transition-state theory on r2SCAN+rVV10 predicts that the reaction O-AlH2(NEtMe2)* + NH3 → O-AlH(NH2)(NEtMe2)* + H2 (co-reactant's ligand exchange; following O-H* + AlH3(NEtMe2) → O-AlH2(NEtMe2)* + H2; the grafted Al is bonded to one O of the surface) on α-cristobalite SiO2(101) with 4.9 single silanols per nm² (1.63 nm² cell) (remark: this method missed its lab check on barriers; a lower path may exist) has a log10 reaction rate (s⁻¹ per free site, from the gas, 1 Torr, 100 °C) of 3.7, a log10 reaction rate (s⁻¹ per free site, from the gas, 1 Torr, 200 °C) of 3.3, a log10 reaction rate (s⁻¹ per free site, from the gas, 1 Torr, 300 °C) of 3.0, a log10 reaction rate (s⁻¹ per free site, from the gas, 1 Torr, 400 °C) of 2.9, a log10 surface reaction rate constant (s⁻¹, from the adsorbed state, 100 °C) of 4.6 and a log10 surface reaction rate constant (s⁻¹, from the adsorbed state, 200 °C) of 6.1.